Computed values

β-Ga2O3, Te_{O} defect, in its lowest form at each charge by HSE06 (remark: not checked against measurements) => relaxation volume in charge state 0 23.5 Å³, strain derivative of the formation energy in charge state 0 under tensile biaxial strain in the (001) plane -269 meV/%, strain derivative of the defect formation energy under uniaxial tension along [100], charge state 0 -55 meV/%
amorphous InGaZnO4 of low density (5.24 g/cm³), O atom (neighbours Ga at 1.89 Å (which has 4 O), Ga at 1.91 Å (5 O), Zn at 2.04 Å (4 O), In at 2.42 Å (5 O)), defect-free, quenched sample 2, 1 eV broadening, energy scale calibrated to ZnO's measured peak by r2SCAN with a full core hole (remark: not checked against measurements; a learned potential made the glass) => O K-edge XAS peak cross-section (1st of 2 peaks) 1.43 Mb, absolute height of the 2nd of 2 peaks in the oxygen K-edge absorption spectrum 0.54 Mb
clean Si(001)-2×1, strained by −3.0% in its plane, neutral C atom on Si's site, 2.22 nm² cell by r2SCAN+rVV10 (remark: its k-points omit Γ, so the gap may be too wide) => highest occupied level of the slab (with C in the third atomic layer (between the dimer rows), relative to vacuum) -5.29 eV, lowest unoccupied level of the slab (with C in the third atomic layer (between the dimer rows), relative to vacuum) -4.61 eV, highest occupied level of the slab (with C in the fourth atomic layer (between the dimer rows), relative to vacuum) -5.29 eV, lowest unoccupied level of the slab (with C in the fourth atomic layer (between the dimer rows), relative to vacuum) -4.62 eV
NiSi (Pnma, orthorhombic), (110) facet, outer planes as cut: Si/Si/Ni2/Si at depths of 0.0/0.4/0.9/1.4 Å, axes: 5.2 × 3.4 × 5.6 Å by optB88-vdW//rev-vdW-DF2 (remark: not checked against measurements) => surface formation energy (at mid-range chemical potentials) 1.76 J m⁻²